Calculated properties

L12 Pt₃Ag [Pm3̄m] by rev-vdW-DF2 => energy of formation 0.05 eV/atom